crystal & symmetry & functional & result \\
\hline
hexagonal lithium iodate & - & r2SCAN & root-mean-square displacement of lithium along the c axis at 298 K 0.124 Å; root-mean-square displacement of lithium perpendicular to the c axis at 298 K 0.137 Å; root-mean-square displacement of iodine along the c axis at 298 K 0.084 Å; root-mean-square displacement of iodine perpendicular to the c axis at 298 K 0.090 Å; root-mean-square displacement of oxygen along the c axis at 298 K 0.118 Å; root-mean-square displacement of oxygen perpendicular to the c axis at 298 K 0.115 Å \\
BaCrTeO6 & C2, no. 5 & r2SCAN & rms displacement of Te along the a axis at 298 K 0.067 Å; rms displacement of Te along the b axis at 298 K 0.066 Å; root-mean-square displacement of tellurium along the c axis at 298 K 0.081 Å; rms displacement of O along the a axis at 298 K 0.094 Å; rms displacement of O along the b axis at 298 K 0.095 Å; root-mean-square displacement of oxygen along the c axis at 298 K 0.097 Å \\
YScGe2O7 & C2, no. 5 & r2SCAN & rms displacement of Y along the a axis at 298 K 0.070 Å; rms displacement of Y along the b axis at 298 K 0.073 Å; root-mean-square displacement of yttrium along the c axis at 298 K 0.096 Å; rms displacement of Sc along the a axis at 298 K 0.066 Å; rms displacement of Sc along the b axis at 298 K 0.070 Å; root-mean-square displacement of scandium along the c axis at 298 K 0.072 Å \\
ordered Mg0.25Zn0.75S & Pm, no. 6 & r2SCAN & rms displacement of S along the a axis at 298 K 0.093 Å; rms displacement of S along the b axis at 298 K 0.094 Å; root-mean-square displacement of sulfur along the c axis at 298 K 0.094 Å \\
BaVS3 & Cc & r2SCAN & rms displacement of S along the a axis at 298 K 0.117 Å; rms displacement of S along the b axis at 298 K 0.119 Å; root-mean-square displacement of sulfur along the c axis at 298 K 0.110 Å \\
Na2S4O6·2H2O & C2 & r2SCAN & rms displacement of Na along the a axis at 298 K 0.167 Å; rms displacement of Na along the b axis at 298 K 0.126 Å; root-mean-square displacement of sodium along the c axis at 298 K 0.150 Å; rms displacement of H along the a axis at 298 K 0.284 Å; rms displacement of H along the b axis at 298 K 0.218 Å; root-mean-square displacement of hydrogen along the c axis at 298 K 0.310 Å \\
FePO4·H2O & C2/c, no. 15 & r2SCAN+U & rms displacement of Fe along the a axis at 298 K 0.073 Å; rms displacement of Fe along the b axis at 298 K 0.075 Å; root-mean-square displacement of iron along the c axis at 298 K 0.071 Å; rms displacement of H along the a axis at 298 K 0.147 Å; rms displacement of H along the b axis at 298 K 0.141 Å; root-mean-square displacement of hydrogen along the c axis at 298 K 0.145 Å \\
BaGeIrO6 & P312, no. 149 & r2SCAN & root-mean-square displacement of oxygen along the c axis at 298 K 0.095 Å; root-mean-square displacement of oxygen perpendicular to the c axis at 298 K 0.088 Å \\
SmMoO4Cl & C2/m, no. 12 & r2SCAN & rms displacement of O along the a axis at 298 K 0.118 Å; rms displacement of O along the b axis at 298 K 0.137 Å; root-mean-square displacement of oxygen along the c axis at 298 K 0.117 Å; rms displacement of Cl along the a axis at 298 K 0.099 Å; rms displacement of Cl along the b axis at 298 K 0.209 Å; root-mean-square displacement of chlorine along the c axis at 298 K 0.102 Å \\
AsP5 & Cm, no. 8 & r2SCAN+rVV10 & rms displacement of As along the a axis at 298 K 0.110 Å; rms displacement of As along the b axis at 298 K 0.087 Å; root-mean-square displacement of arsenic along the c axis at 298 K 0.103 Å; rms displacement of P along the a axis at 298 K 0.114 Å; rms displacement of P along the b axis at 298 K 0.088 Å; root-mean-square displacement of phosphorus along the c axis at 298 K 0.114 Å \\
In3SbS2 & Pmn21, no. 31 & r2SCAN+rVV10 & rms displacement of In along the a axis at 298 K 0.139 Å; rms displacement of In along the b axis at 298 K 0.124 Å; root-mean-square displacement of indium along the c axis at 298 K 0.148 Å; rms displacement of Sb along the a axis at 298 K 0.094 Å; rms displacement of Sb along the b axis at 298 K 0.109 Å; root-mean-square displacement of antimony along the c axis at 298 K 0.095 Å \\
Ag2ZnSnTeS3 & Cm, no. 8 & r2SCAN+rVV10 & rms displacement of Ag along the a axis at 298 K 0.186 Å; rms displacement of Ag along the b axis at 298 K 0.202 Å; root-mean-square displacement of silver along the c axis at 298 K 0.161 Å; rms displacement of Zn along the a axis at 298 K 0.132 Å; rms displacement of Zn along the b axis at 298 K 0.127 Å; root-mean-square displacement of zinc along the c axis at 298 K 0.137 Å \\
BiI2Br & C2/m, no. 12 & r2SCAN+rVV10 & rms displacement of Br along the a axis at 298 K 0.199 Å; rms displacement of Br along the b axis at 298 K 0.155 Å; root-mean-square displacement of bromine along the c axis at 298 K 0.195 Å \\
KAu(IO3)4 & P1, no. 1 & r2SCAN & rms displacement of I along the a axis at 298 K 0.119 Å; rms displacement of I along the b axis at 298 K 0.110 Å; root-mean-square displacement of iodine along the c axis at 298 K 0.099 Å; rms displacement of O along the a axis at 298 K 0.143 Å; rms displacement of O along the b axis at 298 K 0.140 Å; root-mean-square displacement of oxygen along the c axis at 298 K 0.140 Å \\
Sr2AlWO6 & I4/mmm, no. 139 & r2SCAN+U & root-mean-square displacement of oxygen along the c axis at 298 K 0.085 Å; root-mean-square displacement of oxygen perpendicular to the c axis at 298 K 0.085 Å \\
Bi2NiPtO6 & R3, no. 146 & r2SCAN+U & root-mean-square displacement of oxygen along the c axis at 298 K 0.088 Å; root-mean-square displacement of oxygen perpendicular to the c axis at 298 K 0.085 Å \\
TbCrO4 & I4122 & r2SCAN+U & root-mean-square displacement of terbium along the c axis at 298 K 0.061 Å; root-mean-square displacement of terbium perpendicular to the c axis at 298 K 0.072 Å; root-mean-square displacement of chromium along the c axis at 298 K 0.057 Å; root-mean-square displacement of chromium perpendicular to the c axis at 298 K 0.071 Å; root-mean-square displacement of oxygen along the c axis at 298 K 0.083 Å; root-mean-square displacement of oxygen perpendicular to the c axis at 298 K 0.101 Å \\
Cu2ZnSiTeSe3 & Cm, no. 8 & r2SCAN & rms displacement of Cu along the a axis at 298 K 0.126 Å; rms displacement of Cu along the b axis at 298 K 0.127 Å; root-mean-square displacement of copper along the c axis at 298 K 0.126 Å; rms displacement of Zn along the a axis at 298 K 0.111 Å; rms displacement of Zn along the b axis at 298 K 0.119 Å; root-mean-square displacement of zinc along the c axis at 298 K 0.115 Å \\
MgHg2Te3 & Cc, no. 9 & r2SCAN+rVV10 & rms displacement of Te along the a axis at 298 K 0.150 Å; rms displacement of Te along the b axis at 298 K 0.148 Å; root-mean-square displacement of tellurium along the c axis at 298 K 0.150 Å \\
Cu2CdGeSeS3 & Cm, no. 8 & r2SCAN & rms displacement of Ge along the a axis at 298 K 0.089 Å; rms displacement of Ge along the b axis at 298 K 0.091 Å; root-mean-square displacement of germanium along the c axis at 298 K 0.087 Å; rms displacement of Se along the a axis at 298 K 0.096 Å; rms displacement of Se along the b axis at 298 K 0.104 Å; root-mean-square displacement of selenium along the c axis at 298 K 0.106 Å \\
Mg2CdSe3 & Cc, no. 9 & r2SCAN+rVV10 & rms displacement of Se along the a axis at 298 K 0.119 Å; rms displacement of Se along the b axis at 298 K 0.118 Å; root-mean-square displacement of selenium along the c axis at 298 K 0.119 Å \\
CdBeSe2 & Cm, no. 8 & r2SCAN & rms displacement of Cd along the a axis at 298 K 0.126 Å; rms displacement of Cd along the b axis at 298 K 0.127 Å; root-mean-square displacement of cadmium along the c axis at 298 K 0.113 Å; rms displacement of Be along the a axis at 298 K 0.104 Å; rms displacement of Be along the b axis at 298 K 0.112 Å; root-mean-square displacement of beryllium along the c axis at 298 K 0.107 Å \\
Mg2Zn3SeS4 & I-4m2 & r2SCAN & root-mean-square displacement of sulfur along the c axis at 298 K 0.100 Å; root-mean-square displacement of sulfur perpendicular to the c axis at 298 K 0.096 Å \\
MgBeSn2As4 & I-4, no. 82 & r2SCAN+rVV10 & root-mean-square displacement of arsenic along the c axis at 298 K 0.094 Å; root-mean-square displacement of arsenic perpendicular to the c axis at 298 K 0.097 Å \\